Computed values

According to r2SCAN's bands fitted to HSE06's (with spin-orbit coupling), MgZn2P2 (space group P-3m1) (temperature: 900, bands: hse06, doping: 21) has a signed HSE06+SOC energy gap of the underlying bands (negative = overlap) of 1.22 eV. At the r2SCAN's bands fitted to HSE06's (with spin-orbit coupling) level, PbSb2Te4 (space group R-3m) (temperature: 900, bands: hse06, doping: 20) shows a signed HSE06+SOC energy gap of the underlying bands (negative = overlap) of 0.06 eV. According to r2SCAN's bands fitted to HSE06's (with spin-orbit coupling), Cd1 Ge2 P4 Zn1 (space group I-4, tetragonal) (temperature: 600, bands: hse06, doping: 20) has a signed HSE06+SOC energy gap of the underlying bands (negative = overlap) of 1.85 eV. At the r2SCAN's bands fitted to HSE06's (with spin-orbit coupling) level, LaRhSe3 (space group Pnma) (temperature: 600, bands: hse06, doping: 19) shows a signed HSE06+SOC energy gap of the underlying bands (negative = overlap) of 0.65 eV. According to r2SCAN's bands fitted to HSE06's (with spin-orbit coupling), Cd1 Se1 (space group P3_221, trigonal) has a signed HSE06+SOC energy gap of the underlying bands (negative = overlap) of 1.28 eV.